{"formula": "Zr2Co3Al", "sg": "P6_3/mmc, #194", "xc": "r2SCAN", "lattice parameter a [Å]": 5.075, "unit-cell edge length c [Å]": 7.617, "calculated density [g/cc]": 7.551, "average nearest-neighbor distance ⟨d_NN⟩ [Å]": 2.539, "minimum nearest-neighbour distance [Å]": 2.431}